Computed values

DFT (LDA) gives trigonal HfNb5CN5 [P3m1] a DOS near EF (about ±0.4 eV) of 0.393 states/eV per atom.
DFT-PBE predicts that Au3In5Sn3Sb [Amm2] has a DOS near EF (about ±0.4 eV) of 0.421 states/eV per atom.
DFT-PBE gives V2CoNiSi8 [R3m] (+1% biaxial strain in the (0001) plane) a DOS near EF (about ±0.4 eV) of 0.469 states/eV per atom, an elastic strain energy of 2.644 meV/atom and a mean biaxial stress (tension positive) of 2.921 GPa.
DFT (r2SCAN) gives Pt3Ni5Ge2Si2 [P3m1] a DOS near EF (about ±0.4 eV) of 0.386 states/eV per atom.